| compound | symmetry | system | theory | remark | electron affinity χ [eV] | observed |
|---|---|---|---|---|---|---|
| RbO3Cl(11-20) surface | R3m | thickness t = 9.1 Å | GGA-PBE | - | 1.15 | - |
| SnO2(0001) surface | P3_221 | thickness t = 10.4 Å | PBEsol+D3 | - | 5.55 | SnO2 (rutile, P42/mnm): electron affinity = 4.5 eV (approximate, from conduction band minimum versus vacuum) |
| ordered Zn0.5Hg0.5Se0.5Te0.5(11-20) surface | R3m | thickness t = 8.6 Å | GGA-PBEsol | - | 4.13 | - |
| ordered Sc0.6Al0.4N(001) surface | Immm | thickness t = 7.6 Å | SCAN | - | 2.58 | - |
| tetragonal SrTiO3 | I4/mcm | (100) surface, 5.4 Å film | GGA-PBE | - | 2.26 | SrTiO3 (Pm-3m): electron affinity = 3.9 eV |
| ordered HfSnSe1.5S2.5 | Cm | atomically thin sheet, number of layers: 1 | HSEsol | doubtful | 6.17 | - |
| In2Ga4SeS5 | - | atomically thin sheet | HSE03 | - | 4.06 | - |
| Pb3S2Se | P-3m1 | (11-20) surface, 4.2 Å film | GGA-PBEsol | - | 3.18 | - |
| AgCuIn2S4 | I-4 | (100) surface, 5.6 Å film | PBE+D3(BJ) | - | 4.12 | - |
| SnBiSbTe4 | - | atomically thin sheet | GGA-PBE | - | 4.34 | - |
| ordered ZnS0.8Se0.2(010) surface | Cm | thickness t = 7.7 Å | GGA-PBE | - | 3.55 | - |
| antifluorite Li2Se | Fm-3m | (111) surface, 13.7 Å film | GGA-PBEsol | - | 1.48 | - |